transition-state theory on optB88-vdW//r²SCAN+rVV10 gives the reaction C3H9Si* + H2O → C3H10OSi + H* at a full inhibitor layer of (dimethylamino)trimethylsilane (bound by SiMe3(NMe2) + H* → SiC3H9* + C2H7N; 2.8 per nm²) on a-SiO2 with a surface OH coverage of 4.1 per nm² (10 Pa gas pressure, 1.45 nm² cell) (remark: r2SCAN+rVV10 missed its lab check on layers' densities and losses; one patch of a glass that a learned potential made; the slab has a lower form) a Arrhenius activation energy of the reaction from the adsorbed state (250 °C) of 1.67 eV, a log10 of the rate constant of the reaction from the adsorbed state in s⁻¹ (250 °C) of -4.6, a log10 of the reverse rate constant in s⁻¹ (250 °C) of -1.3, a log10 of the rate constant of desorption of the gaseous product in s⁻¹ (250 °C) of 11.9 and a log10 of the reaction probability per collision (250 °C) of -15.5.

transition-state theory on ωB97M-V//r²SCAN+rVV10 predicts that the reaction [C5H7O2]* + Mo(CO)6 → [C5H7O2]Mo(CO)5* + CO at a full inhibitor layer of acetylacetone (enol) (bound by Hacac + NH2* → C5H7O2* + NH3; 3.4 per nm²) on amorphous Si3N4 film surface with NH2 and NH site densities of 4.3 and 4.3 nm⁻², respectively (10 Pa gas pressure, 1.16 nm² cell) (remark: not checked against measurements; its edge-sharing tetrahedra may be unusually reactive; one patch of a glass that a learned potential made; the slab has a lower form; with estimated vibrations) has a Arrhenius activation energy of the reaction from the adsorbed state (250 °C) of 1.18 eV, a log10 of the rate constant of the reaction from the adsorbed state in s⁻¹ (250 °C) of 1.8, a log10 of the reverse rate constant in s⁻¹ (250 °C) of 9.1 and a log10 of the reaction probability per collision (250 °C) of -10.5.

transition-state theory on r²SCAN+rVV10 gives the reaction Ru(EtCp)2 → C14H17Ru* + H* (by C-H scission; Ru(EtCp)2 = bis(ethylcyclopentadienyl)ruthenium) at a full inhibitor layer of trichloro(propyl)silane (bound by Si(nPr)Cl3 → SiC3H7Cl* + 2 Cl*; 1.3 per nm²), less one molecule per cell, on bare Ru(0001) (1.57 nm² cell, gas at 10 Pa) (remark: not checked against measurements; with estimated vibrations) a Arrhenius activation energy of the reaction from the adsorbed state (250 °C) of 0.34 eV, a log10 of the prefactor of the reaction from the adsorbed state in s⁻¹ (250 °C) of 13.1, a log10 of the rate constant of the reaction from the adsorbed state in s⁻¹ (250 °C) of 9.8, a log10 of the reverse rate constant in s⁻¹ (250 °C) of 6.8 and a log10 of the reaction probability per collision (250 °C) of 0.0.

transition-state theory on r²SCAN+rVV10 predicts that the reaction Hf(MeCp)2Me(OMe) → Hf(MeCp)2(OMe)* + Me* (Hf(MeCp)2Me(OMe) = methoxo(methyl)bis(methylcyclopentadienyl)hafnium) at a full inhibitor layer of trimethoxy(propyl)silane (bound by Si(nPr)(OMe)3 → SiC5H13O2* + CH2O* + ½ H2; 2.0 per nm²), less one molecule per cell, on bare W(110) (1.48 nm² cell, gas at 10 Pa) (remark: not checked against measurements; from a constrained structure, not a true saddle; the reference layer relaxed to a lower form; with estimated vibrations) has a Arrhenius activation energy of the reaction from the adsorbed state (250 °C) of 0.50 eV, a log10 of the prefactor of the reaction from the adsorbed state in s⁻¹ (250 °C) of 13.1, a log10 of the rate constant of the reaction from the adsorbed state in s⁻¹ (250 °C) of 8.3 and a log10 of the forward rate per site in s⁻¹, ignoring the reverse reaction (250 °C) of 4.1.

transition-state theory on rev-vdW-DF2//r²SCAN+rVV10 predicts that the reaction O-H* + Si2H6 → O-SiH3* + SiH4 on a-Al2O3 with a surface OH coverage of 7.2 per nm² (10 Pa gas pressure, 1.11 nm² cell) (remark: this method missed its lab check on sticking probabilities; includes a surface proton's move; one patch of a glass that a learned potential made; other bonds change too; the slab has a lower form) has a Arrhenius activation energy of the reaction from the adsorbed state (250 °C) of 0.94 eV and a log10 of the rate constant of the reaction from the adsorbed state in s⁻¹ (250 °C) of 2.6.